Task: estimate the r²SCAN+rVV10 result for a free-standing (-111) film of 6 cation layers cut from monoclinic (P21/c) Hf0.5Zr0.5O2 (Hf and Zr in alternate planes, 2×1 cell, bare, doped with 1 Si for Hf per 88 Å² cell, dopants in the outermost cation layer) (remark: not checked against measurements).
Answer: energy to dissolve Si, consuming low cristobalite and producing monoclinic HfO$_{2}$ 0.899 eV per Si and change in E$_{vac}$(dopant side) − E$_{vac}$(far side) due to doping 0.43 eV

Q: What does one-shot HSE06 on r²SCAN+rVV10 orbitals and geometries give for a free-standing β-Ga$_{2}$O$_{3}$ (100) slab (C2/m phase) with 6 cation layers (indexed on a 12.2 × 3.0 × 5.8 Å cell, 2×1 cell, bare, doped with 1 Si for Ga and 1 N for O per 35 Å² cell, dopants in the middle layers) (remark: not checked against measurements)?
A: The solution energy (taking up α-cristobalite and NH3 and giving off β-Ga2O3 and H2O) is 2.155 eV per Si.

Q: What does LDA on r²SCAN+rVV10 geometries give for a vacuum-separated HfO$_{2}$ (111) slab containing 6 cation layers and constructed from the monoclinic structure (space group P21/c) (bare, doped with 1 Si for Hf per 49 Å² cell, dopants in the second cation layer) (remark: not checked against measurements)?
A: The energy to dissolve Si, consuming low cristobalite and producing monoclinic HfO$_{2}$ is 1.342 eV per Si and the change in E$_{vac}$(dopant side) − E$_{vac}$(far side) due to doping is -0.04 eV.

Q: What does LDA on r²SCAN+rVV10 geometries give for a vacuum-separated ZrO$_{2}$ (-111) slab containing 6 cation layers and constructed from the monoclinic structure (space group P21/c) (with 2 H2O taken up on each face, doped with 1 Si for Zr per 44 Å² cell, dopants in the second cation layer) (remark: not checked against measurements)?
A: The energy to dissolve Si, consuming low cristobalite and producing monoclinic ZrO$_{2}$ is 1.335 eV per Si.